Simulation summary

La3PtZn3 in Imm2 by r2SCAN → mean Bader atomic volume of lanthanum 25.9 Å3, mean Bader atomic volume of platinum 27.4 Å3, mean Bader atomic volume of zinc 24.0 Å3
FrSnSe3 in P-1, #2 by r2SCAN+rVV10 → cell volume per atom 34.6 Å³ per atom